Calculated properties

Crystal, Space group, Functional, Atomic volume [A^3/atom]
AgCrKO4, I-4, PBEsol, 19.8